Q: What does r²SCAN give for orthorhombic Al4 As1 Ga1 Sb4(100) (Imm2) (8.6 Å thick layer)?
A: The surface energy is 0.63 J/m².